Q: What does MACE-MPA-0 (machine-learned potential) give for ordered YGa0.2Al0.8 (No. 123) (remark: without LO-TO splitting)?
A: The maximum zone-center phonon frequency (no LO-TO splitting) is 230 cm-1.

Q: What does SevenNet-0 (machine-learned potential) give for Cu5Ge (C2/m) (remark: without LO-TO splitting)?
A: The maximum zone-center phonon frequency (no LO-TO splitting) is 209 cm-1.

Q: What does SevenNet-l3i5 (machine-learned potential) give for Ta2ZrC (No. 65) (remark: without LO-TO splitting)?
A: The maximum zone-center phonon frequency (no LO-TO splitting) is 654 cm-1.

Q: What does PET-OMat-S (machine-learned potential) give for Al2BPAs2 (No. 156) (remark: without LO-TO splitting)?
A: The maximum zone-center phonon frequency (no LO-TO splitting) is 636 cm-1.

Q: What does PET-OMat-S (machine-learned potential) give for Cs2NaFeH6 (P-3m1) (remark: without LO-TO splitting)?
A: The maximum zone-center phonon frequency (no LO-TO splitting) is 1513 cm-1.

Q: What does MACE-MPA-0+D3(BJ) (machine-learned potential) give for ordered CaS0.8Se0.2 (No. 12) (remark: without LO-TO splitting)?
A: The maximum zone-center phonon frequency (no LO-TO splitting) is 262 cm-1.

Q: What does PBEsol give for Cd2Mg2S3Te (No. 160) (remark: without LO-TO splitting)?
A: The maximum zone-center phonon frequency (no LO-TO splitting) is 372 cm-1.

Q: What does PBEsol give for La4SSe5 (Immm) (remark: without LO-TO splitting)?
A: The maximum zone-center phonon frequency (no LO-TO splitting) is 228 cm-1.

Task: estimate the PET-OMat-S (machine-learned potential) result for InLa5Se4 (No. 87) (remark: without LO-TO splitting).
Answer: maximum zone-center phonon frequency (no LO-TO splitting) 164 cm-1

Q: What does PBEsol give for NiHf4Ge (No. 97) (remark: without LO-TO splitting)?
A: The maximum zone-center phonon frequency (no LO-TO splitting) is 238 cm-1.

Q: What does PBEsol give for Sr2Cu (I4/mcm) (remark: without LO-TO splitting)?
A: The maximum zone-center phonon frequency (no LO-TO splitting) is 128 cm-1.

Task: estimate the PET-OMat-S (machine-learned potential) result for AlAg2Sc2 (No. 65) (remark: without LO-TO splitting).
Answer: maximum zone-center phonon frequency (no LO-TO splitting) 275 cm-1

Task: estimate the EAM (force field) result for MoW4Ta (No. 164) (remark: without LO-TO splitting).
Answer: maximum zone-center phonon frequency (no LO-TO splitting) 229 cm-1

Q: What does PET-OMat-S (machine-learned potential) give for Ni2Co3Ir (No. 156) (remark: without LO-TO splitting)?
A: The maximum zone-center phonon frequency (no LO-TO splitting) is 290 cm-1.

Q: What does PBEsol give for MoTa2Si2 (No. 127) (remark: without LO-TO splitting)?
A: The maximum zone-center phonon frequency (no LO-TO splitting) is 475 cm-1.

Task: estimate the MACE-MPA-0 (machine-learned potential) result for V8Al (I4/mmm) (remark: without LO-TO splitting).
Answer: maximum zone-center phonon frequency (no LO-TO splitting) 310 cm-1

Task: estimate the SevenNet-l3i5 (machine-learned potential) result for CrMo4V8 (No. 12) (remark: without LO-TO splitting).
Answer: maximum zone-center phonon frequency (no LO-TO splitting) 235 cm-1

Task: estimate the PBEsol result for FrAsH (No. 12) (remark: without LO-TO splitting).
Answer: maximum zone-center phonon frequency (no LO-TO splitting) 1940 cm-1

Q: What does PBEsol give for ScYCSe (No. 160) (remark: without LO-TO splitting)?
A: The maximum zone-center phonon frequency (no LO-TO splitting) is 479 cm-1.

Q: What does PBEsol give for CaCo2Sn2 (I4/mmm) (remark: without LO-TO splitting)?
A: The maximum zone-center phonon frequency (no LO-TO splitting) is 258 cm-1.

Q: What does PET-OMAD-S (machine-learned potential) give for Zn2Ca2SiGe (No. 187) (remark: without LO-TO splitting)?
A: The maximum zone-center phonon frequency (no LO-TO splitting) is 313 cm-1.

Task: estimate the PBEsol result for Sn2InNi2 (No. 59) (remark: without LO-TO splitting).
Answer: maximum zone-center phonon frequency (no LO-TO splitting) 200 cm-1

Task: estimate the PET-MAD-S 1.6 (machine-learned potential) result for CaCu3 (R-3m) (remark: without LO-TO splitting).
Answer: maximum zone-center phonon frequency (no LO-TO splitting) 245 cm-1

Task: estimate the PET-OMat-S (machine-learned potential) result for Pt4IrSc5 (No. 123) (remark: without LO-TO splitting).
Answer: maximum zone-center phonon frequency (no LO-TO splitting) 286 cm-1

Q: What does PBEsol give for Zr5RhZn4 (P4/mmm) (remark: without LO-TO splitting)?
A: The maximum zone-center phonon frequency (no LO-TO splitting) is 215 cm-1.

Q: What does SevenNet-l3i5 (machine-learned potential) give for Al5NiCo2Ru2 (No. 166) (remark: without LO-TO splitting)?
A: The maximum zone-center phonon frequency (no LO-TO splitting) is 346 cm-1.

Task: estimate the SevenNet-0 (machine-learned potential) result for SnHfSr2O6 (No. 87) (remark: without LO-TO splitting).
Answer: maximum zone-center phonon frequency (no LO-TO splitting) 751 cm-1

Task: estimate the PBEsol result for HfSn2SiO8 (Immm) (remark: without LO-TO splitting).
Answer: maximum zone-center phonon frequency (no LO-TO splitting) 823 cm-1

Task: estimate the SevenNet-0 (machine-learned potential) result for Sn2In6Mg (No. 164) (remark: doubtful: it relaxed to a cell whose proportions differ from the given one's by over 8%; without LO-TO splitting).
Answer: maximum zone-center phonon frequency (no LO-TO splitting) 144 cm-1

Task: estimate the EAM (force field) result for TaCo5 (Cmmm) (remark: without LO-TO splitting).
Answer: maximum zone-center phonon frequency (no LO-TO splitting) 292 cm-1

Q: What does MACE-MPA-0 (machine-learned potential) give for TaCoCuAl (F-43m) (remark: without LO-TO splitting)?
A: The maximum zone-center phonon frequency (no LO-TO splitting) is 282 cm-1.

Q: What does PBEsol give for CsCo2P2 (I4/mmm) (remark: without LO-TO splitting)?
A: The maximum zone-center phonon frequency (no LO-TO splitting) is 400 cm-1.